Relaxed structures from a DFT study of these cases:
- a Se vacancy with added 2 H near the interface of amorphous Al2O3 on monolayer WSe2
- a Se vacancy near the interface of amorphous Al2O3 on monolayer WSe2

They can include metastable forms and reference structures, such as a clean host or a free molecule. Learned potentials proposed many of the starting structures, and made any amorphous part.

A periodic cell (Al64H10O100Se31W16), relaxed in r2SCAN+rVV10:
221
Lattice="13.1978 0 0 0 11.4296 0 0 0 19.3007" pbc="T T T"
Se 10.676 0.936 1.409
Se 0.811 0.943 1.535
Se 4.059 0.95 1.549
Se 7.343 0.96 1.5
Se 5.678 3.823 1.54
Se 8.99 3.837 1.549
Se 4.052 6.652 1.542
Se 7.377 6.664 1.549
Se 2.405 9.51 1.542
Se 5.714 9.528 1.534
Se 12.311 9.489 1.504
Se 9.015 9.578 1.548
Se 2.381 3.812 1.551
Se 12.227 3.811 1.632
Se 0.732 6.648 1.582
Se 10.649 6.682 1.603
W 9.032 0.193 3.147
W 12.305 11.425 3.11
W 5.727 0.013 3.205
W 10.48 2.709 3.183
W 0.749 2.833 3.218
W 4.036 2.861 3.218
W 7.334 2.862 3.195
W 2.405 5.705 3.225
W 5.711 5.721 3.216
W 9.002 5.705 3.249
W 0.744 8.578 3.215
W 4.065 8.56 3.195
W 7.361 8.581 3.191
W 10.677 8.609 3.216
W 2.422 11.415 3.213
W 12.277 5.719 3.265
H 11.018 0.754 4.129
Se 0.709 0.932 4.833
Se 12.189 3.697 4.847
Se 9.017 9.661 4.795
Se 4.071 0.951 4.881
Se 7.404 0.997 4.887
Se 8.97 3.73 4.915
Se 2.381 3.799 4.894
Se 5.693 3.812 4.877
Se 0.753 6.664 4.889
Se 4.062 6.661 4.875
Se 7.359 6.69 4.889
Se 10.636 6.706 4.912
Se 2.422 9.504 4.858
Se 5.71 9.527 4.852
Se 12.288 9.599 4.868
H 12.748 0.672 6.653
H 1.811 10.465 6.934
H 1.351 7.319 7.031
H 9.531 6.143 7.347
O 12.361 0.526 7.559
H 7.455 8.509 7.68
O 6.974 9.348 7.793
O 9.735 10.314 7.774
O 1.492 10.439 7.848
O 1.375 2.283 7.945
O 9.435 5.389 7.935
O 1.291 7.511 7.989
Al 10.605 0.454 8.12
O 6.845 6.118 8.14
O 4.2 7.486 8.124
O 9.073 1.16 8.204
O 6.616 0.457 8.336
O 7.037 3.387 8.331
Al 8.021 10.876 8.349
O 4.269 1.912 8.404
O 11.523 3.074 8.384
O 12.059 5.843 8.395
O 12.114 8.886 8.379
O 4.363 4.721 8.546
Al 5.322 8.905 8.48
Al 13.012 2.318 8.592
O 4.228 10.276 8.628
Al 13.03 10.428 8.596
Al 5.345 3.285 8.7
Al 12.841 7.279 8.741
Al 7.91 4.955 8.821
Al 10.842 4.66 8.859
Al 5.343 6.286 8.899
Al 5.049 0.397 8.997
Al 2.707 7.278 9.043
Al 10.549 9.426 9.046
Al 2.608 1.986 9.081
Al 8.203 2.321 9.119
Al 2.471 10.234 9.393
O 9.274 3.683 9.564
O 11.443 11.07 9.565
O 5.928 7.999 9.825
O 2.3 5.805 9.898
O 9.729 8.182 9.866
O 2.681 0.45 10.016
O 0.727 10.06 10.057
O 8.374 10.469 10.09
Al 3.607 4.578 10.227
O 2.859 8.619 10.225
O 13.167 1.719 10.26
O 2.469 3.144 10.452
O 5.251 3.371 10.538
O 0.089 7.377 10.486
O 5.076 0.61 10.741
O 7.706 1.717 10.665
O 7.568 5.014 10.672
O 10.602 5.47 10.669
O 4.908 5.905 10.666
Al 0.991 5.936 11.143
Al 8.485 8.938 11.112
Al 11.963 0.704 11.177
O 0.049 4.404 11.265
Al 9.18 4.406 11.282
Al 10.657 7.225 11.28
Al 13.158 9.168 11.396
Al 8.527 0.256 11.454
Al 5.716 7.621 11.498
O 10.232 0.88 11.625
Al 6.114 1.795 11.582
Al 0.937 2.75 11.558
Al 6.013 4.717 11.617
Al 3.497 0.583 11.669
O 11.418 8.846 11.675
O 9.05 7.441 11.98
Al 2.952 8.612 12.021
O 6.859 8.906 12.018
O 10.42 3.436 12.164
Al 11.703 4.69 12.167
O 12.621 10.8 12.252
O 3.548 10.326 12.408
O 1.836 1.018 12.536
O 1.987 6.201 12.515
O 9.04 10.068 12.478
O 7.028 0.391 12.572
O 11.65 6.453 12.648
O 4.359 7.768 12.65
O 1.271 8.824 12.571
O 12.525 1.808 12.661
O 6.584 3.266 12.67
O 6.416 6.332 12.66
O 4.289 1.855 12.81
O 4.485 4.751 13.04
O 1.786 3.452 13.092
O 8.728 5.089 13.128
Al 10.79 9.975 13.068
Al 10.559 1.883 13.217
Al 8.075 6.726 13.166
Al 0.294 0.481 13.504
Al 7.31 9.641 13.605
Al 2.619 5.098 13.735
O 8.714 2.169 13.755
O 12.212 4.268 13.822
Al 4.981 6.45 13.825
Al 2.735 1.946 13.909
Al 5.208 3.204 13.934
O 10.776 0.056 14.045
Al 8.04 3.779 14.055
Al 3.91 10.35 14.14
Al 7.492 0.981 14.154
Al 11.777 7.037 14.287
Al 1.146 8.938 14.313
Al 0.471 3.544 14.401
O 7.849 8.016 14.352
O 10.947 8.663 14.365
O 5.543 9.935 14.626
O 0.469 10.524 14.719
O 3.543 6.189 14.845
O 7.898 10.839 14.794
O 3.301 0.434 14.874
O 0.93 1.848 14.863
O 6.126 1.791 14.946
O 6.531 4.304 14.883
O 2.848 9.074 14.86
O 10.955 2.299 14.972
O 3.657 3.185 14.964
O 0.173 7.611 14.963
O 1.399 4.899 15.067
Al 11.187 4.031 15.299
O 11.03 5.9 15.445
O 5.811 6.947 15.482
Al 10.618 0.635 15.736
O 9.271 4.126 15.771
Al 7.524 7.627 16.093
Al 10.537 8.938 16.114
O 12.767 3.601 16.232
O 8.91 1.183 16.371
Al 4.359 6.42 16.366
Al 5.738 10.128 16.411
O 12.231 0.521 16.533
O 9.381 7.696 16.506
O 9.906 10.47 16.54
Al 8.208 10.887 16.548
Al 6.574 4.689 16.59
Al 9.597 5.928 16.631
Al 0.17 10.564 16.552
Al 3.19 0.498 16.652
Al 6.051 1.743 16.719
Al 0.287 1.853 16.681
Al 3.585 3.456 16.725
Al 0.851 4.794 16.733
Al 2.997 8.944 16.683
Al 0.152 7.791 16.793
O 7.157 9.202 16.831
O 7.741 5.961 16.879
O 12.121 9.059 16.884
Al 8.909 2.8 16.973
O 4.8 4.781 17.012
O 1.31 9.152 17.015
O 4.042 10.365 16.972
O 6.567 0.131 17.091
O 1.488 0.474 17.086
O 4.302 1.851 17.169
O 7.116 3.091 17.271
O 1.968 3.553 17.33
O 3.694 7.581 17.386
O 0.323 6.245 17.481
O 10.228 2.859 18.1
O 10.427 5.42 18.087
H 11.325 5.756 18.194
H 11.763 2.342 18.313
H 10.402 3.816 18.312
O 12.76 2.162 18.39
H 13.114 2.855 18.971

A periodic cell (Al64H10O100Se31W16, charge +3, net moment 1 μB), relaxed in r2SCAN+rVV10:
221
Lattice="13.1978 0 0 0 11.4296 0 0 0 19.3007" pbc="T T T"
Se 10.963 1.139 1.403
Se 1.075 1.115 1.524
Se 4.358 1.139 1.529
Se 7.685 1.129 1.507
Se 2.708 3.983 1.528
Se 6.028 3.996 1.533
Se 4.368 6.843 1.515
Se 7.687 6.848 1.527
Se 10.968 6.874 1.546
Se 2.711 9.71 1.519
Se 6.024 9.717 1.504
Se 9.312 9.74 1.498
Se 12.621 9.745 1.489
Se 9.328 4.021 1.551
Se 12.571 4.031 1.552
Se 1.054 6.86 1.55
W 9.399 0.235 3.134
W 12.55 0.227 3.131
W 2.716 0.17 3.206
W 6.012 0.188 3.186
W 1.027 3.035 3.19
W 4.374 3.047 3.202
W 7.696 3.026 3.192
W 10.954 2.956 3.153
W 2.725 5.878 3.194
W 6.021 5.909 3.195
W 9.337 5.921 3.227
W 12.594 5.909 3.229
W 1.048 8.796 3.195
W 4.382 8.761 3.176
W 7.671 8.762 3.182
W 10.971 8.803 3.179
H 10.955 1.135 4.087
Se 0.993 1.134 4.833
Se 7.729 1.125 4.828
Se 1.07 6.862 4.84
Se 6.017 9.719 4.841
Se 9.342 9.776 4.816
Se 12.577 9.795 4.845
Se 4.368 1.139 4.87
Se 9.356 3.94 4.861
Se 12.563 3.935 4.865
Se 2.694 3.975 4.868
Se 6.036 3.995 4.862
Se 4.373 6.851 4.852
Se 7.67 6.868 4.873
Se 10.968 6.905 4.892
Se 2.726 9.696 4.861
H 1.261 7.545 7.04
H 8.564 1.26 7.159
H 1.549 11.396 7.303
H 9.459 6.255 7.529
O 12.191 0.563 7.642
O 6.772 8.948 7.827
O 1.362 10.566 7.774
O 9.172 1.56 7.861
O 1.335 2.076 7.896
H 7.092 8.009 7.921
O 9.468 10.391 7.891
O 9.335 5.403 7.955
O 1.16 7.66 8
O 4.029 7.366 8.118
O 6.602 0.207 8.19
Al 10.516 0.433 8.15
O 6.727 6.141 8.184
O 6.978 3.359 8.316
O 11.887 6.002 8.29
O 11.943 8.977 8.322
O 4.246 1.821 8.377
O 11.595 3.219 8.357
Al 12.897 2.133 8.459
O 4.273 4.62 8.541
Al 5.065 8.785 8.539
Al 7.732 10.372 8.457
Al 12.884 10.532 8.548
O 4.099 10.232 8.555
Al 5.283 3.211 8.744
Al 12.699 7.39 8.728
Al 7.822 4.967 8.847
Al 5.024 0.297 8.938
Al 10.826 4.716 8.858
Al 5.192 6.202 8.942
Al 2.556 1.913 9.075
Al 8.189 2.372 9.142
Al 2.534 7.265 9.056
Al 10.421 9.452 9.13
Al 2.307 10.224 9.352
O 9.243 3.68 9.585
O 11.195 11.049 9.661
O 2.131 5.766 9.833
O 5.679 7.929 9.903
O 9.627 8.15 9.893
O 2.604 0.396 10.025
O 0.576 10.012 9.988
O 13.055 1.656 10.213
Al 3.423 4.553 10.186
O 2.752 8.614 10.204
O 8.173 10.322 10.164
O 2.373 3.097 10.407
O 5.247 3.233 10.539
O 13.174 7.365 10.466
O 7.648 1.574 10.553
O 5.035 0.493 10.682
O 7.482 4.968 10.672
O 10.559 5.457 10.665
O 4.754 5.764 10.675
Al 0.862 5.907 11.135
Al 11.857 0.683 11.186
Al 8.437 8.85 11.218
Al 9.134 4.414 11.293
O 13.154 4.363 11.263
Al 10.622 7.182 11.312
Al 13.074 9.153 11.388
Al 8.45 0.168 11.481
Al 6.04 1.713 11.531
Al 0.809 2.698 11.513
Al 5.894 4.639 11.612
Al 5.635 7.591 11.582
Al 3.446 0.486 11.656
O 10.123 0.866 11.662
O 11.341 8.807 11.686
O 9.011 7.353 12.031
Al 2.883 8.563 12.009
O 6.804 8.825 12.091
O 10.34 3.405 12.176
Al 11.64 4.634 12.199
O 12.539 10.764 12.244
O 3.524 10.245 12.405
O 1.784 0.908 12.542
O 1.93 6.123 12.466
O 8.994 10.02 12.505
O 6.961 0.381 12.551
O 12.473 1.776 12.643
O 6.526 3.189 12.649
O 1.2 8.782 12.551
O 6.337 6.263 12.662
O 11.618 6.401 12.666
O 4.26 7.689 12.683
O 4.238 1.772 12.775
O 4.429 4.659 13.048
O 1.709 3.368 13.06
O 8.646 5.016 13.133
Al 10.739 9.925 13.098
Al 10.478 1.85 13.249
Al 8 6.651 13.203
Al 0.232 0.419 13.488
Al 2.542 5.027 13.712
Al 7.211 9.53 13.702
O 8.643 2.114 13.81
O 12.135 4.207 13.849
Al 2.662 1.86 13.882
Al 5.114 3.106 13.929
Al 7.852 3.674 13.9
Al 4.912 6.354 13.85
O 10.726 0.01 14.06
Al 7.41 0.915 14.149
Al 3.857 10.273 14.142
Al 11.739 6.979 14.312
Al 1.088 8.884 14.298
Al 0.403 3.465 14.374
O 7.796 7.929 14.402
O 10.899 8.601 14.384
O 5.49 9.847 14.649
O 0.397 10.459 14.72
O 7.826 10.789 14.808
O 3.251 0.362 14.863
O 6.047 1.72 14.943
O 0.849 1.771 14.852
O 6.471 4.227 14.874
O 3.473 6.093 14.86
O 2.784 9.01 14.864
O 10.904 2.241 15.003
O 3.575 3.092 14.958
O 1.324 4.822 15.041
O 0.141 7.553 14.972
Al 11.137 3.983 15.345
O 11.033 5.87 15.509
O 5.76 6.847 15.501
Al 10.558 0.567 15.751
O 9.344 4.11 15.954
Al 7.48 7.542 16.148
Al 10.482 8.855 16.131
O 12.728 3.527 16.267
O 8.886 1.119 16.445
Al 4.298 6.339 16.38
Al 5.678 10.064 16.439
O 9.843 10.389 16.543
Al 3.131 0.438 16.635
O 12.157 0.432 16.573
Al 0.194 1.757 16.637
Al 6.538 4.625 16.579
O 9.329 7.621 16.562
Al 0.109 10.482 16.551
Al 8.155 10.835 16.561
Al 5.996 1.686 16.717
Al 3.536 3.399 16.717
Al 0.814 4.746 16.717
Al 9.585 5.854 16.707
Al 2.939 8.874 16.681
Al 0.104 7.721 16.794
O 7.693 5.888 16.946
O 12.066 8.982 16.91
O 7.095 9.134 16.861
Al 8.887 2.747 17.024
O 4.764 4.704 17.021
O 1.258 9.089 17.048
O 3.98 10.303 16.986
O 6.512 0.073 17.113
O 1.428 0.423 17.083
O 4.243 1.787 17.176
O 7.073 3.024 17.278
O 1.96 3.587 17.393
O 3.645 7.516 17.4
O 0.275 6.181 17.51
O 10.162 2.817 18.238
O 10.456 5.433 18.2
H 11.385 5.708 18.151
H 11.756 2.332 18.328
O 12.748 2.119 18.41
H 10.365 3.785 18.357
H 13.165 2.913 18.774

A periodic cell (Al64H10O100Se31W16, charge +1, net moment 1 μB), relaxed in r2SCAN+rVV10:
221
Lattice="13.1978 0 0 0 11.4296 0 0 0 19.3007" pbc="T T T"
Se 1.345 1.089 1.483
Se 4.612 1.091 1.525
Se 7.916 1.096 1.524
Se 11.205 1.067 1.471
Se 2.939 3.937 1.543
Se 6.251 3.955 1.546
Se 4.609 6.782 1.528
Se 2.953 9.647 1.514
Se 12.862 9.623 1.465
Se 6.265 9.661 1.52
Se 9.555 9.699 1.529
Se 9.554 3.964 1.584
Se 12.8 3.95 1.604
Se 1.289 6.773 1.557
Se 7.93 6.802 1.554
Se 11.197 6.801 1.577
W 12.877 0.115 3.079
W 2.955 0.13 3.179
W 6.258 0.142 3.191
W 9.596 0.23 3.177
W 11.123 2.89 3.206
W 1.286 2.963 3.208
W 4.596 2.989 3.206
W 7.906 2.996 3.214
W 2.962 5.835 3.21
W 12.828 5.845 3.248
W 6.262 5.858 3.214
W 1.294 8.711 3.183
W 4.607 8.697 3.177
W 7.918 8.727 3.197
W 11.214 8.738 3.189
W 9.559 5.849 3.255
H 10.774 1.306 4.214
Se 1.242 1.051 4.831
Se 2.958 9.651 4.841
Se 6.246 9.67 4.836
Se 9.591 9.737 4.829
Se 12.833 9.729 4.833
Se 4.594 1.079 4.861
Se 7.924 1.097 4.86
Se 2.932 3.923 4.878
Se 6.243 3.95 4.877
Se 9.552 3.894 4.911
Se 12.792 3.858 4.874
Se 1.306 6.804 4.855
Se 4.611 6.804 4.865
Se 7.902 6.831 4.89
Se 11.202 6.845 4.903
H 1.2 7.453 7.014
H 1.611 11.05 7.041
H 8.605 1.385 7.058
H 9.372 6.189 7.433
O 12.167 0.573 7.647
O 1.34 10.497 7.786
O 9.13 1.583 7.867
O 1.274 2.198 7.925
H 7.062 8.062 7.912
O 6.725 8.994 7.85
O 9.421 10.423 7.899
O 9.269 5.397 7.967
O 1.089 7.608 7.975
Al 10.481 0.465 8.136
O 3.969 7.389 8.121
O 6.553 0.265 8.229
O 6.669 6.157 8.207
O 6.911 3.375 8.33
O 11.827 5.984 8.346
O 11.893 8.985 8.33
O 4.182 1.845 8.393
O 11.499 3.192 8.404
Al 7.687 10.427 8.446
Al 12.844 2.156 8.46
Al 5.015 8.805 8.525
Al 12.854 10.533 8.508
O 4.21 4.646 8.56
O 4.057 10.256 8.578
Al 5.217 3.235 8.743
Al 12.639 7.388 8.715
Al 10.745 4.706 8.868
Al 7.756 4.975 8.855
Al 5.13 6.226 8.944
Al 4.968 0.328 8.95
Al 2.467 7.278 9.04
Al 2.49 1.944 9.075
Al 8.118 2.369 9.128
Al 10.371 9.48 9.12
Al 2.269 10.244 9.356
O 9.16 3.688 9.601
O 11.138 11.075 9.659
O 2.085 5.789 9.853
O 5.611 7.955 9.901
O 9.576 8.184 9.896
O 2.547 0.421 10.027
O 0.524 10.051 9.98
O 13.008 1.68 10.225
Al 3.375 4.572 10.205
O 2.682 8.627 10.199
O 8.108 10.35 10.164
O 2.329 3.115 10.434
O 5.19 3.259 10.547
O 13.124 7.393 10.459
O 7.594 1.601 10.569
O 4.976 0.525 10.697
O 7.419 4.995 10.686
O 10.48 5.467 10.68
O 4.707 5.793 10.688
Al 0.801 5.932 11.134
Al 11.802 0.697 11.173
Al 8.372 8.874 11.206
Al 9.059 4.419 11.303
O 13.093 4.388 11.261
Al 10.556 7.203 11.302
Al 13.017 9.177 11.371
Al 8.39 0.189 11.48
Al 5.989 1.741 11.542
Al 0.753 2.726 11.508
Al 5.844 4.655 11.623
Al 5.566 7.593 11.572
Al 3.386 0.518 11.658
O 10.067 0.878 11.662
O 11.287 8.824 11.688
O 8.946 7.378 12.025
Al 2.82 8.586 12.002
O 6.737 8.836 12.081
O 10.277 3.42 12.179
Al 11.572 4.656 12.188
O 12.481 10.784 12.239
O 3.461 10.268 12.4
O 1.725 0.927 12.548
O 1.855 6.144 12.478
O 1.138 8.806 12.545
O 8.931 10.036 12.5
O 6.901 0.394 12.559
O 12.406 1.792 12.649
O 6.473 3.213 12.666
O 6.271 6.282 12.671
O 11.557 6.424 12.656
O 4.194 7.709 12.679
O 4.175 1.796 12.784
O 4.362 4.68 13.049
O 1.642 3.39 13.063
O 8.584 5.04 13.138
Al 10.678 9.942 13.091
Al 10.419 1.862 13.239
Al 7.935 6.673 13.193
Al 0.17 0.441 13.488
Al 2.47 5.043 13.716
Al 7.14 9.551 13.688
O 8.583 2.13 13.79
O 12.07 4.229 13.837
Al 4.841 6.374 13.849
Al 2.599 1.882 13.888
Al 5.062 3.129 13.933
Al 7.832 3.708 13.97
O 10.663 0.022 14.059
Al 3.789 10.292 14.139
Al 7.359 0.933 14.156
Al 11.666 6.998 14.303
Al 1.019 8.901 14.294
Al 0.331 3.481 14.378
O 7.721 7.948 14.392
O 10.825 8.619 14.379
O 5.422 9.864 14.64
O 0.333 10.479 14.712
O 7.762 10.795 14.801
O 3.191 0.379 14.864
O 5.991 1.737 14.946
O 0.797 1.793 14.854
O 6.396 4.25 14.884
O 3.401 6.112 14.856
O 2.717 9.027 14.857
O 10.832 2.26 14.988
O 3.517 3.112 14.957
O 1.256 4.838 15.044
O 0.066 7.572 14.963
Al 11.062 3.996 15.327
O 10.936 5.876 15.477
O 5.679 6.877 15.497
Al 10.499 0.591 15.748
O 9.21 4.112 15.862
Al 7.403 7.561 16.136
Al 10.412 8.879 16.128
O 12.647 3.546 16.246
O 8.797 1.135 16.394
Al 4.222 6.354 16.378
Al 5.612 10.076 16.433
O 9.255 7.641 16.538
O 9.78 10.416 16.543
Al 0.046 10.511 16.549
Al 3.07 0.447 16.639
O 12.105 0.469 16.554
Al 6.457 4.636 16.592
Al 8.088 10.847 16.556
Al 5.93 1.696 16.722
Al 0.163 1.795 16.66
Al 3.461 3.402 16.718
Al 0.731 4.749 16.719
Al 9.494 5.871 16.672
Al 2.869 8.891 16.68
Al 0.036 7.742 16.793
O 7.03 9.15 16.846
O 7.614 5.906 16.92
O 11.998 9.004 16.894
Al 8.809 2.757 16.991
O 4.68 4.717 17.017
O 1.188 9.108 17.027
O 3.918 10.312 16.974
O 6.445 0.083 17.102
O 1.37 0.425 17.07
O 4.179 1.798 17.169
O 7.002 3.037 17.271
O 1.858 3.534 17.344
O 3.563 7.527 17.39
O 0.213 6.197 17.486
O 10.121 2.801 18.141
O 10.343 5.41 18.143
H 11.253 5.732 18.188
H 11.714 2.295 18.337
H 10.311 3.76 18.318
O 12.708 2.114 18.402
H 13.093 2.854 18.899

A periodic cell (Al64H10O100Se31W16, charge +2), relaxed in r2SCAN+rVV10:
221
Lattice="13.1978 0 0 0 11.4296 0 0 0 19.3007" pbc="T T T"
Se 11.134 1.128 1.425
Se 1.248 1.114 1.519
Se 4.546 1.132 1.529
Se 7.868 1.13 1.515
Se 2.893 3.983 1.536
Se 6.212 3.989 1.544
Se 4.56 6.831 1.521
Se 7.877 6.842 1.54
Se 2.895 9.706 1.52
Se 6.205 9.705 1.513
Se 9.494 9.733 1.499
Se 12.808 9.736 1.496
Se 9.516 4.012 1.566
Se 12.761 4.022 1.567
Se 1.24 6.849 1.55
Se 11.15 6.861 1.558
W 9.571 0.218 3.142
W 12.733 0.22 3.137
W 2.893 0.176 3.2
W 6.205 0.181 3.186
W 1.222 3.021 3.197
W 4.549 3.032 3.204
W 7.883 3.029 3.205
W 11.139 2.953 3.169
W 2.911 5.888 3.2
W 6.216 5.9 3.204
W 9.518 5.9 3.239
W 12.78 5.906 3.235
W 4.552 8.744 3.178
W 1.242 8.778 3.195
W 7.863 8.766 3.188
W 11.155 8.8 3.178
H 11.134 1.121 4.096
Se 1.179 1.124 4.84
Se 7.906 1.119 4.832
Se 1.258 6.856 4.847
Se 6.195 9.712 4.835
Se 9.532 9.764 4.826
Se 12.765 9.782 4.84
Se 4.552 1.128 4.866
Se 9.542 3.93 4.88
Se 12.757 3.93 4.869
Se 2.881 3.974 4.87
Se 6.212 3.986 4.867
Se 4.563 6.844 4.859
Se 7.855 6.867 4.879
Se 11.152 6.9 4.893
Se 2.91 9.698 4.858
H 1.215 7.493 7.029
H 8.58 1.335 7.097
H 1.569 11.215 7.157
H 9.39 6.216 7.479
O 12.158 0.562 7.644
O 6.726 8.966 7.84
O 1.329 10.516 7.781
O 9.134 1.567 7.872
O 1.282 2.137 7.912
H 7.055 8.031 7.919
O 9.422 10.4 7.897
O 9.278 5.393 7.96
O 1.103 7.624 7.99
Al 10.478 0.441 8.146
O 3.977 7.372 8.122
O 6.553 0.233 8.212
O 6.677 6.145 8.197
O 6.922 3.361 8.325
O 11.832 5.99 8.318
O 11.897 8.976 8.326
O 4.19 1.827 8.387
O 11.526 3.204 8.379
Al 12.848 2.141 8.46
Al 5.018 8.79 8.534
Al 7.686 10.396 8.453
Al 12.847 10.528 8.531
O 4.221 4.628 8.552
O 4.055 10.239 8.569
Al 5.227 3.217 8.744
Al 12.648 7.384 8.722
Al 4.973 0.307 8.945
Al 10.763 4.707 8.863
Al 7.766 4.966 8.852
Al 5.139 6.208 8.943
Al 2.499 1.923 9.077
Al 8.131 2.364 9.137
Al 2.479 7.263 9.051
Al 10.375 9.458 9.126
Al 2.267 10.226 9.357
O 9.18 3.679 9.594
O 11.147 11.055 9.661
O 2.089 5.769 9.848
O 5.624 7.939 9.904
O 9.578 8.161 9.896
O 2.552 0.402 10.027
O 0.529 10.025 9.985
O 13.009 1.663 10.219
Al 3.381 4.554 10.199
O 2.695 8.613 10.204
O 8.116 10.332 10.166
O 2.329 3.099 10.423
O 5.192 3.243 10.544
O 13.13 7.373 10.463
O 7.597 1.583 10.564
O 4.982 0.504 10.691
O 7.428 4.976 10.68
O 10.498 5.458 10.673
O 4.71 5.776 10.683
Al 0.812 5.914 11.137
Al 11.808 0.685 11.18
Al 8.382 8.857 11.214
Al 9.075 4.412 11.298
O 13.102 4.371 11.263
Al 10.566 7.187 11.307
Al 13.025 9.158 11.38
Al 8.398 0.173 11.482
Al 5.99 1.72 11.539
Al 0.758 2.708 11.511
Al 5.847 4.643 11.618
Al 5.579 7.585 11.578
Al 3.393 0.495 11.658
O 10.073 0.868 11.661
O 11.293 8.809 11.685
O 8.957 7.361 12.03
Al 2.83 8.566 12.008
O 6.749 8.825 12.089
O 10.288 3.408 12.178
Al 11.585 4.641 12.194
O 12.487 10.768 12.242
O 3.471 10.249 12.404
O 1.734 0.91 12.547
O 1.871 6.132 12.475
O 1.147 8.79 12.55
O 8.943 10.024 12.501
O 6.908 0.382 12.557
O 12.419 1.779 12.646
O 6.476 3.196 12.657
O 6.283 6.266 12.669
O 11.566 6.408 12.661
O 4.207 7.693 12.684
O 4.186 1.779 12.78
O 4.373 4.664 13.049
O 1.655 3.374 13.062
O 8.593 5.021 13.136
Al 10.688 9.929 13.094
Al 10.427 1.852 13.244
Al 7.947 6.656 13.2
Al 0.18 0.424 13.488
Al 2.486 5.031 13.715
Al 7.15 9.533 13.699
O 8.591 2.117 13.801
O 12.082 4.213 13.842
Al 2.609 1.866 13.886
Al 5.065 3.112 13.932
Al 7.813 3.684 13.926
Al 4.857 6.359 13.853
O 10.674 0.012 14.059
Al 3.803 10.276 14.142
Al 7.364 0.918 14.154
Al 11.683 6.984 14.307
Al 1.033 8.888 14.297
Al 0.346 3.469 14.377
O 7.738 7.932 14.399
O 10.843 8.607 14.381
O 5.436 9.849 14.646
O 0.344 10.465 14.717
O 7.774 10.785 14.805
O 3.202 0.365 14.864
O 5.999 1.724 14.945
O 0.803 1.778 14.853
O 6.412 4.234 14.879
O 3.418 6.096 14.861
O 2.73 9.013 14.862
O 10.848 2.246 14.995
O 3.524 3.097 14.959
O 1.27 4.827 15.042
O 0.084 7.558 14.968
Al 11.079 3.986 15.336
O 10.967 5.87 15.493
O 5.7 6.857 15.502
Al 10.509 0.574 15.75
O 9.264 4.109 15.916
Al 7.424 7.546 16.145
Al 10.428 8.862 16.13
O 12.669 3.532 16.255
O 8.822 1.122 16.419
Al 4.241 6.341 16.382
Al 5.626 10.064 16.438
O 9.793 10.397 16.543
Al 3.082 0.437 16.637
O 12.111 0.446 16.565
Al 0.16 1.77 16.645
Al 6.481 4.625 16.587
O 9.273 7.626 16.551
Al 0.058 10.492 16.551
Al 8.102 10.836 16.558
Al 5.945 1.686 16.72
Al 3.481 3.396 16.72
Al 0.753 4.744 16.718
Al 9.524 5.857 16.692
Al 2.884 8.877 16.681
Al 0.049 7.727 16.794
O 7.636 5.892 16.935
O 12.013 8.989 16.903
O 7.044 9.137 16.854
Al 8.833 2.747 17.008
O 4.705 4.704 17.02
O 1.203 9.094 17.039
O 3.929 10.302 16.98
O 6.459 0.073 17.108
O 1.38 0.419 17.075
O 4.192 1.787 17.174
O 7.022 3.025 17.274
O 1.891 3.56 17.371
O 3.584 7.516 17.397
O 0.223 6.184 17.499
O 10.132 2.802 18.187
O 10.392 5.421 18.171
H 11.314 5.716 18.157
H 11.729 2.317 18.329
H 10.328 3.767 18.33
O 12.722 2.116 18.402
H 13.129 2.887 18.826
